Computed values

Al<sub>4</sub>N<sub>3</sub>P in P3m1, No. 156 | HSE06 (remark: doubtful: it includes the strain energy of another functional's geometry) | E<sub>f</sub> -1.04 eV atom⁻¹